compound	space group	case	functional	remark	result
Sn2Ge2S3Se5	P3m1	Al at the Sn position (Al_Sn) (next to 6 Se), 1 out of 6	r²SCAN+D3(BJ)	-	substitution energy -0.7 eV
Ag2PdSn	P-6m2	(11-20) facet, t_film = 9.0 Å	DFT-HSE06	doubtful: it includes the strain energy of another functional's geometry	surface energy 0.5 J/m²
Sr2MnSi2O7	P-421m	neutral Si vacancy, 48-atom cell	DFT-HSE06	doubtful	theoretical widest gap near the Fermi level 1.286 eV
Na2PdS2	Cmc21	Cd substituting for Na (7-fold site), 1 in 12	DFT (LDA)	doubtful: it includes the strain energy of another functional's geometry	substitution energy 1.6 eV
AlInB4N2Sb4	Cm	-	DFT-HSE06	doubtful: it includes the strain energy of another functional's geometry	formation energy 0.1 eV per atom
ZrW2MoS8	Cm	-	r²SCAN+SOC	-	density of states within about 0.4 eV of the Fermi level 0.261 states/eV per atom
NbIr8	I4/mmm	-	DFT-r2SCAN	-	formation energy -0.2 eV per atom
NiAgCu2	R3m	(11-20) facet, t_film = 3.9 Å	DFT-r2SCAN	-	density of states within about 0.2 eV of the Fermi level 0.482 states/eV per atom; spin polarisation near the Fermi level -40.64 %; largest spin moment on one atom 0.768 μB
ScNbSi	P4/nmm	(100) facet, t_film = 7.7 Å	DFT-PBEsol	-	density of states within about 0.2 eV of the Fermi level 1.121 states/eV per atom
Ru2Si	Pnma	Mn substituting for Si, 1 in 8	GAM	doubtful: it includes the strain energy of another functional's geometry	substitution energy 3.0 eV
ZrTaNb9	Cm	-	r²SCAN-L	doubtful: it includes the strain energy of another functional's geometry	energy of mixing from Ta2Nb9 and Zr2Nb9 in the C2/m structure 7.467 meV/atom
Bi5S8	F-43m	-	DFT (LDA)	-	density of states within about 0.4 eV of the Fermi level 0.344 states/eV per atom
A15 Nb3Pt	-	Y at the Pt position (Y_Pt), 1 out of 8	WC	-	density of states within about 0.4 eV of the Fermi level 1.073 states/eV per atom
In4Sn	C2/m	Pb at the Sn position (Pb_Sn), 1 out of 6	DFT-PBEsol	doubtful: the k-mesh, or the interpolation on it, may be too coarse	lattice constant a 9.417 Å; lattice constant b 9.082 Å; lattice constant c 6.384 Å
TaRh2Al	I4/mmm	-	DFT-r2SCAN	-	density of states within about 0.2 eV of the Fermi level 0.398 states/eV per atom; mean Fermi velocity 3.561 10⁵ m/s
SnPtS2Te2	Imm2	(110) facet, t_film = 10.8 Å	WC	doubtful: it includes the strain energy of another functional's geometry	surface energy 0.5 J/m²
MgY2Ag5	I4/mmm	neutral Ag on the Mg site (Ag_Mg), calculated in a cell of 32 atoms	DFT-r2SCAN	-	mean outward shift of the defect site's first shell of neighbours -0.018 Å; largest shift of a host atom 0.065 Å
In4Ga2PAs5	P1	-	DFT-r2SCAN	-	lattice constant a 4.183 Å; lattice constant b 8.351 Å; lattice constant c 9.415 Å
SrIrGe3	I4mm	(100) facet, t_film = 13.3 Å	DFT-PBEsol	-	density of states within about 0.2 eV of the Fermi level 0.438 states/eV per atom
Ca3RhCu	Pmmn	(001) facet, t_film = 19.4 Å	r²SCAN+SOC	-	work function 3.3 eV
NaTaOCl4	C2/m	sheet, 2 layers	r²SCAN+D3(BJ)	doubtful: two programs disagree under rev-vdW-DF2	hole mass (harmonic mean over directions) 2.836 m_e
Rb2CdNiF6	Fm-3m	-	evGW0@r²SCAN	not the ground state	theoretical widest gap near the Fermi level 6.338 eV; theoretical gap between filled and empty levels 6.338 eV
rhombohedral vanadium sesquioxide	-	(11-20) facet, t_film = 4.8 Å	PET-OMat-S (machine-learned potential)	-	surface energy 1.4 J/m²
TaW2MoP4	P3m1	Sb at the P position (Sb_P) (next to 3 Mo and 3 W), 1 out of 16	DFT-r2SCAN	-	density of states within about 0.4 eV of the Fermi level 0.406 states/eV per atom